Calculated properties

DFT (r2SCAN) run on a-InGaZnO (In:Ga:Zn = 4:1:1), Ga atom (with a share of the trapped electrons; neighbours O at 1.94, 1.97, 2.01 and 2.02 Å; nearest metal In at 2.77 Å; 4.69 Å from the defect) at interstitial H (charge -1; as a hydroxyl; nearest metals In at 2.6 Å, In at 2.6 Å, Zn at 2.7 Å, In at 2.8 Å and In at 2.8 Å) (remark: such values missed their lab check; a learned potential made the glass; metals trap two of the electrons, and in HSE06 such forms are almost never as stable as charge +1) finished: ⁷¹Ga quadrupolar coupling constant C_Q = 16.9 MHz, EFG asymmetry parameter η = 0.29